Calculated properties

amorphous SiO2 surface with 4.1 OH groups per nm², band of the bend of OH bonded to Si (mixed with the motion of the slab's own bonds; Si-O stretch of OH bonded to Si; the 2nd highest in wavenumber of 3 such; one mode per cell) at the reacting site before the step O-H* + Si(nPr)(OMe)3 → O-Si(nPr)(OMe)2* + MeOH, computational cell 1.5 nm² in area by rev-vdW-DF2 (remark: not checked against measurements; one small patch, and a learned potential made the glass; less sure, as it couples to atoms that were held) → infrared intensity per cell for polarization perpendicular to the surface 65 km/mol